With WC, we obtain for Rb3TcO4 (I-42m) (+2% uniaxial strain along [100]) a m$_e$* of 1.49 m₀.
Calculations on SrCo$_2$NiF$_8$ (P2/m, no. 10) with r2SCAN (remark: not the ground state; doubtful) yield a m$_e$* of 3.68 m₀.
Calculations on Ga$_2$Te$_5$ (I4/m, no. 87) (+3% [100] uniaxial strain) with mBJ (remark: doubtful) yield a m$_e$* of 0.25 m₀.
With rSCAN, we obtain for CaSnCl$_4$ (C2/m, no. 12) a m$_e$* of 0.87 m₀.
Calculations on SnGeSTe (Pm) (+3% uniaxial strain along [010]) with vdW-DF-C09 yield a m$_e$* of 0.23 m₀.
Calculations on γ-MgH$_2$ (Pbcn, no. 60) (+0.8% [010] uniaxial strain) with HSE06 yield a m$_e$* of 0.51 m₀.
Calculations on InSbF6 (R-3) (on the lattice of InAsF6) with PBEsol (remark: doubtful: two programs disagree under PBEsol) yield a m$_e$* of 0.88 m₀.
With PBEsol, we obtain for Ba$_3$Sc$_4$O$_9$ (R$\bar{3}$, no. 148) a m$_e$* of 0.84 m₀.